compound; symmetry; case; method; result
CsCuO; Pnma; -; r²SCAN; net magnetic moment 0.00 μB/atom
ZnC4O4; I-4; gap: HSE06, wavelength: 589, thickness: 500; r²SCAN; calculated Kane energy of the transition across the least direct gap 0.13 eV